DFT results

TiSnO3 [R3m] / HSE06 with spin-orbit coupling where it matters, averaged at 300 K / average hole effective mass (HSE06): 0.66 m₀
SiC [Pbca, no. 61], carriers: both / HSE06 with spin-orbit coupling where it matters, averaged at 300 K, over all directions / average hole effective mass (HSE06): 0.84 m₀; vs expt.: SiC (alpha, wurtzite, P63mc): hole mass = 1 m_e (300 K)
ZnAl2SnN4 [I-4, no. 82] / HSE06 with spin-orbit coupling where it matters, averaged at 300 K, over all directions / average hole effective mass (HSE06): 1.25 m₀
chalcopyrite CdGeP2 [I-42d], carriers: holes / HSE06 with spin-orbit coupling where it matters, averaged at 300 K, over all directions / average hole effective mass (HSE06): 0.34 m₀
TlPb2Br5 [I4/mcm, no. 140], carriers: holes / HSE06 with spin-orbit coupling where it matters, averaged at 300 K / average hole effective mass (HSE06): 1.26 m₀
Ag3HgVO4 [R3m] / HSE06 with spin-orbit coupling where it matters, averaged at 300 K, over all directions / average hole effective mass (HSE06): 2.17 m₀
PbGe2I6 [R-3, no. 148], carriers: holes / HSE06 with spin-orbit coupling where it matters, averaged at 300 K, over all directions / average hole effective mass (HSE06): 1.20 m₀